Calculated properties

uranium(IV) phosphite (#164)
functional: r2SCAN+rVV10
net magnetic moment μ: 0.00 μ_B/atom

Rb3Tl4InI8 (rubidium thallium indium iodide) (#166)
functional: r2SCAN+rVV10
avg. Bader charge (Rb): 0.81 e
avg. Bader charge (Tl): 0.60 e
avg. Bader charge (In): 0.64 e
avg. Bader charge (I): -0.68 e